Calculated properties

- AlGaNAs (P3m1), neutral As vacancy (V_{As}) (next to 1 Al and 3 Ga), relative to the pure elements, supercell of 32 atoms: PBE E_f 1.19 eV
- SiSn (F-43m): PET-OMAD-S (machine-learned potential) formation energy 0.14 eV/atom